Simulation summary

Calculations on SrLaCuOsO6 (P1, #1) with r2SCAN meta-GGA yield an absolute local spin moment on Cu including SOC of 0.61 μB and an absolute local spin moment on Os including SOC of 1.21 μB. With r2SCAN meta-GGA, we obtain for ordered Hf0.75Zr0.125Ti0.125 (Amm2, #38) a Bader volume averaged over Hf sites of 23.3 Å³, a Bader volume averaged over Zr sites of 19.9 Å³ and a Bader volume averaged over Ti sites of 15.8 Å³. Calculations on Cs4PbU3O12 (Im-3m, #229) with r2SCAN meta-GGA yield a valence-band separation Ev1 − Ev2 of 0.00 eV. Calculations on Mg14ZnVO16 (P4/mmm, #123) with r2SCAN+U yield an E_form of -2.90 eV/atom. Calculations on CoNi3Cu2 (P-3m1, #164) with r2SCAN meta-GGA yield an E_form of 0.05 eV/atom. With r2SCAN meta-GGA, we obtain for Ni3Zn3Ge (R-3m, #166) an electron occupation of the 3d subshell per nickel atom of 9.0, an occupied Ni 3d band center relative to the Fermi level of -2.12 eV, an electron occupation of the 3d subshell per zinc atom of 10, an occupied Zn 3d band center relative to the Fermi level of -7.57 eV, an electron occupation of the 4s subshell per germanium atom of 1.6 and an occupied Ge 4s band center relative to the Fermi level of -9.57 eV. Calculations on La2RhRuO8 (P-1, #2) with r2SCAN meta-GGA yield a cell volume per atom of 14.1 A^3/atom. Calculations on the 119Sn Mössbauer spectrum of CaAgZnSn2 (I-4m2) with r2SCAN meta-GGA yield an isomer shift at Sn nuclei (CaSnO3 or SnO2 standard) of 1.86 mm/s, a ΔEQ(Sn) of -0.61 mm/s, an EFG tensor eigenvalue Vzz for Sn of 7.28 ×10²¹ V/m² and an electric field gradient asymmetry η at the tin nucleus of 0.23. With r2SCAN meta-GGA, we obtain for NiAsTe (P21/c, #14) an absorptive part of the interband relative permittivity at 0.5 eV of 43, an absorptive part of the interband relative permittivity at 0.75 eV of 25, an absorptive part of the interband relative permittivity at 1 eV of 25, an absorptive part of the interband relative permittivity at 1.25 eV of 24, an absorptive part of the interband relative permittivity at 1.5 eV of 24 and an absorptive part of the interband relative permittivity at 2 eV of 26. With r2SCAN+rVV10, we obtain for FeVSe2 (P-4m2) a shear modulus of 19.6 GPa, a modulus of elasticity of 48.1 GPa, a Poisson's ratio ν of 0.23, a ρ_calc of 5.32 g/cc, a hydrostatic bulk modulus of 26.3 GPa and a universal anisotropy index A^U of 2.3. Calculations on SmIrSb (Pnma) with r2SCAN meta-GGA yield a C11 of 182 GPa, a C12 of 75.7 GPa, a C13 of 84.8 GPa, a C22 of 213 GPa, a C23 of 136 GPa and a C33 of 207 GPa. With r2SCAN meta-GGA, we obtain for SrGa2As2 (P63/mmc, #194) a mean net atomic charge of Sr from Bader analysis of 1.40 e, a mean net atomic charge of Ga from Bader analysis of 0.52 e and a mean net atomic charge of As from Bader analysis of -1.22 e. With r2SCAN+U, we obtain for BaGeMoO5 (C2/c, #15) a mean net atomic charge of Ba from Bader analysis of 1.63 e, a mean net atomic charge of Ge from Bader analysis of 2.44 e, a mean net atomic charge of Mo from Bader analysis of 2.38 e and a mean net atomic charge of O from Bader analysis of -1.29 e. With r2SCAN meta-GGA, we obtain for Sc5NbC4 (C2/m, #12) a real part ε1 of the complex permittivity for 633 nm light of -1.1 and an ε″(633 nm) of 15. Calculations on Rb3LiCr2Br9 (P-3m1, #164) with r2SCAN+U+rVV10 yield an EFG tensor eigenvalue Vzz for Li of -0.059 ×10²¹ V/m², an electric field gradient asymmetry η at the lithium nucleus of 0.02, a magnitude of CQ(Li) of 0.057 MHz, a frequency of the uppermost Li NQR line of 0.028 MHz, an EFG tensor eigenvalue Vzz for Cr of -5.16 ×10²¹ V/m² and an electric field gradient asymmetry η at the chromium nucleus of 0.02. With r2SCAN meta-GGA, we obtain for Sr2Ca2Pd3 (C2/m, #12) a C44 of 18.3 GPa, a C55 of 18.9 GPa, a C66 of 25.6 GPa, a C15 of 1.2 GPa, a C25 of 2.7 GPa and a C35 of -12.1 GPa. With r2SCAN meta-GGA, we obtain for Sc2RuPt (Fm-3m) an optical reflectivity R at 450 nm of 36 %, an optical reflectivity R at 550 nm of 40 %, an optical reflectivity R at 633 nm of 57 % and an optical reflectivity R at 650 nm of 60 %. Calculations on Tm2Ni3Si5 (Ibam, #72) with r2SCAN meta-GGA yield a DOS at the Fermi level of 0.25 per eV per atom. With r2SCAN+rVV10, we obtain for C6H6N10O10 (P21/c, #14) a Bader volume averaged over C sites of 7.5 Å³, a Bader volume averaged over H sites of 1.9 Å³, a Bader volume averaged over O sites of 16.7 Å³ and a Bader volume averaged over N sites of 10.5 Å³. With r2SCAN meta-GGA, we obtain for Hf5PtZn4 (P4/mmm) an E_form of -0.39 eV/atom. With r2SCAN meta-GGA, we obtain for Y3Mg3IrZn2 (P-62m, #189) a λ at the reflectance dip of 440 nm and a reflectivity at the dip wavelength of 42 %. With r2SCAN meta-GGA, we obtain for MgPdAu6 (P-6m2, #187) a mean net atomic charge of Mg from Bader analysis of 1.65 e, a mean net atomic charge of Pd from Bader analysis of 0.08 e and a mean net atomic charge of Au from Bader analysis of -0.29 e. Calculations on CH10AlFN2O6P2 (Cmcm, #63) with r2SCAN+rVV10 yield a CBM effective mass of 0.58 m_e. Calculations on Co2MnV3(PO4)6 (P1, #1) with r2SCAN+U yield a dNN(P–O) of 1.49 Å, a dNN(V–O) of 1.82 Å, a dNN(Mn–O) of 1.88 Å and a dNN(Co–O) of 2.05 Å.